HSE06+SOC run on CaGeB2O6 (R-3), holes finished: highest power factor normalised by the relaxation time at 300 K = 23 ×10¹⁰ W/(m K² s), highest power factor normalised by the relaxation time at 600 K = 29 ×10¹⁰ W/(m K² s), highest power factor normalised by the relaxation time at 900 K = 30 ×10¹⁰ W/(m K² s)
r²SCAN+rVV10 and r²SCAN run on VAg3Se2S2 (Cmm2) finished: hole–LO-phonon Fröhlich coupling α_h = 0.279, hole polaron binding energy = 7.4 meV, hole effective mass including the polaron correction = 0.71 mₑ, average ħω_LO = 26 meV